Computed values

L10 VIr (P4/mmm), -0.5% biaxial strain in the (100) plane by r2SCAN -> density of states within about 0.2 eV of the Fermi level 1.021 states/eV per atom, mean Fermi velocity 4.587 10⁵ m/s, energy relative to the unstrained cell 1.259 meV/atom, mean in-plane stress, positive in tension -3.035 GPa